Computed values

ωB97M-V//r2SCAN+rVV10 with a CCSD(T) cluster correction run on Si(100)-2×1 covered by OH and H (one each per dimer), same-side OH arrangement along the dimer row, reaction O-H* + SiH2(NEt2)2 → O-SiH2(NEt2)* + HNEt2 (first ligand exchange), 1.18 nm² simulation cell (remark: not checked against measurements) finished: adsorption energy before reaction (negative if bound) = -0.88 eV, reaction energy (from the separated reactants to the separated products) = -0.94 eV, reaction energy (from the separated reactants to the adsorbed products, before desorption) = -1.46 eV, desorption energy of the gaseous product = 0.52 eV
r2SCAN+rVV10 run on α-cristobalite SiO2(101) with 4.9 single silanols per nm², reaction O-H* + GeMe4 → O-GeMe3* + CH4 (first ligand exchange), 1.63 nm² cell (remark: not checked against measurements) finished: adsorption energy before reaction (negative if bound) = -0.45 eV, reaction energy (from the separated reactants to the separated products) = -1.16 eV, reaction energy (from the separated reactants to the adsorbed products, before desorption) = -1.33 eV, desorption energy of the gaseous product = 0.17 eV